First-principles data

GAM predicts that monoclinic Pb3S2Se(010) [C2/c] (thickness t = 12.7 Å) has an ionization potential of 4.50 eV.
optB88-vdW predicts that wurtzite-stannite Ag2ZnSiS4(110) (thickness t = 10.0 Å) has an ionization potential of 5.57 eV.
HSE12 predicts that rhombohedral KAcSeTe(11-20) [R3m] (thickness t = 9.3 Å) has an ionization potential of 5.02 eV.
r²SCAN gives the (11-20) surface of InBSb2 [P3m1] (4.0 Å film) an ionization potential of 5.12 eV.
optB88-vdW gives orthorhombic Ba2CaF6(010) [Immm] (thickness t = 8.9 Å) an ionization potential of 6.56 eV.
r²SCAN predicts that cubic Na2LiRhH6(110) [Fm-3m] (thickness t = 10.2 Å) has an ionization potential of 5.68 eV.
PBEsol predicts that tetragonal Cs2TeCl4Br2(100) [I4/mmm] (thickness t = 3.8 Å) has an ionization potential of 6.31 eV.
HSE06 gives the (010) surface of K2CdSbH [P21/m] (9.6 Å film) an ionization potential of 3.67 eV.